[DFT-PBEsol] ScMo5 in C2/m, +0.75% biaxial strain in the (001) plane: cell volume per atom = 16.0 A^3/atom